Computed values

- Pt5NiGeSi2 [I-4m2]: PET-OMat-S (machine-learned potential) elastic stiffness constant C44 49.44 GPa, ν_H 0.366, longitudinal sound speed in the polycrystalline material 4.252 km/s, v_t (polycrystal) 1.955 km/s, Debye temperature (elastic) 261.7 K
- BaNa4As2 [R-3m]: PET-OMAD-S+D3(BJ) (machine-learned potential) elastic stiffness constant C44 17.47 GPa, ν_H 0.228, longitudinal sound speed in the polycrystalline material 3.982 km/s, v_t (polycrystal) 2.363 km/s, Debye temperature (elastic) 267.0 K
- Ni3Cu2Al [P-3m1]: PET-OMat-S (machine-learned potential) elastic stiffness constant C44 61.04 GPa, ν_H 0.313, longitudinal sound speed in the polycrystalline material 5.752 km/s, v_t (polycrystal) 3.003 km/s, Debye temperature (elastic) 444.1 K
- InAu4Sb3O8 [R-3m]: SevenNet-0 (machine-learned potential) elastic stiffness constant C44 3.80 GPa, maximum phonon frequency at Γ (simulation cell) 541.3 cm⁻¹, ν_H 0.423